Computed values

| Crystal | Space group | System | Theory | Remark | Result |
|---|---|---|---|---|---|
| W2NbCN2 | Imm2 | on the lattice of Ta2NbCN2 | DFT-PBEsol | - | electron-phonon coupling strength λ 0.462; electron mean free path at room temperature 5.372 nm |
| zirconium titanium platinum silicide Zr2TiPtSi4 | Pm | fixed Zr2TiNiSi4 cell | DFT-PBEsol | - | electron-phonon coupling strength λ 0.534; electron mean free path at room temperature 3.808 nm |
| NbRh7 intermetallic | Fm-3m | - | DFT (r2SCAN) | - | electron-phonon coupling strength λ 0.394; electron mean free path at room temperature 7.076 nm |
| TaWRu4Rh2 intermetallic | C2/m | - | DFT (r2SCAN) | - | electron-phonon coupling strength λ 0.533; electron mean free path at room temperature 6.066 nm |
| half-Heusler MgNiSb | F-43m | - | DFT-PBEsol | - | electron-phonon coupling strength λ 0.255; electron mean free path at room temperature 13.83 nm |
| Mg6ZnGa | Pm-3 | - | DFT (r2SCAN) | - | electron-phonon coupling strength λ 0.430; electron mean free path at room temperature 9.647 nm |
| BaCaZnIn intermetallic | F-43m | - | DFT (r2SCAN) | doubtful | electron-phonon coupling strength λ 1.142; electron mean free path at room temperature 2.797 nm |
| niobium carbide Nb4C3 | C2/m | - | DFT-PBEsol | - | electron-phonon coupling strength λ 0.455; electron mean free path at room temperature 6.524 nm |
| Pd2Au intermetallic | Immm | - | DFT (r2SCAN) | - | electron-phonon coupling strength λ 0.278; electron mean free path at room temperature 14.52 nm |
| La2PdZn intermetallic | Amm2 | - | DFT-PBEsol | doubtful | electron-phonon coupling strength λ 1.268; electron mean free path at room temperature 1.240 nm |
| Ti2Cu3 | C2/m | on the lattice of Ti2Pd3 | DFT-PBEsol | doubtful | electron-phonon coupling strength λ 0.823; electron mean free path at room temperature 1.261 nm |
| NbSiAs | P4/nmm | -2% biaxial strain in the (110) plane | DFT (r2SCAN) | - | electron-phonon coupling strength λ 0.176; electron mean free path at room temperature 13.13 nm |
| Ru3Ir intermetallic | Pmm2 | - | DFT (r2SCAN) | - | electron-phonon coupling strength λ 0.443; electron mean free path at room temperature 7.660 nm |
| barium silver aluminum silicide BaAgAl2Si | Imm2 | fixed BaMgAl2Si cell | DFT-PBEsol | - | electron-phonon coupling strength λ 0.356; electron mean free path at room temperature 8.364 nm |
| ordered TaW0.5Mo0.5C2 | Pmm2 | fixed Ta2WMoN4 cell | DFT-PBEsol | - | electron-phonon coupling strength λ 0.943; electron mean free path at room temperature 3.228 nm |
| CoGa2 intermetallic | P4/mmm | +2% biaxial strain parallel to (110), zero out-of-plane strain | DFT (r2SCAN) | - | electron-phonon coupling strength λ 0.386; electron mean free path at room temperature 10.68 nm |
| calcium gallium silicide CaGaSi | Imma | - | DFT-PBEsol | - | electron-phonon coupling strength λ 0.466; electron mean free path at room temperature 8.707 nm |
| Mg2Cd intermetallic | C2/c | - | DFT-PBEsol | - | electron-phonon coupling strength λ 0.297; electron mean free path at room temperature 17.66 nm |
| ordered Zr0.25Ti0.75Zn | P4mm | - | DFT-PBEsol | doubtful | electron-phonon coupling strength λ 0.586 |
| zirconium aluminum silicide Zr2AlSi2 | C2/c | - | DFT (r2SCAN) | - | electron-phonon coupling strength λ 0.392; electron mean free path at room temperature 6.234 nm |
| W2PtRu intermetallic | Amm2 | - | DFT (r2SCAN) | - | electron-phonon coupling strength λ 0.843; electron mean free path at room temperature 2.323 nm |
| W2Nb2CN3 | Amm2 | fixed Ta2Nb2CN3 cell | DFT-PBEsol | - | electron-phonon coupling strength λ 0.279; electron mean free path at room temperature 10.90 nm |
| Sc2CuAl3 intermetallic | Cm | fixed Y2CuAl3 cell | DFT (r2SCAN) | - | electron-phonon coupling strength λ 0.607; electron mean free path at room temperature 3.239 nm |
| Ru2Cu | I4/mmm | on the lattice of Ru2Pt | DFT (r2SCAN) | doubtful | electron-phonon coupling strength λ 0.428 |